Compound, Symmetry, Case, Method, Energy relative to the unstrained cell [meV/atom], "Mean in-plane stress, positive in tension [GPa]"
Hf3NbN4, C2/m, (010) in-plane biaxial strain of -2.4%, PET-OMat-S (machine-learned potential), 20.53, -12.31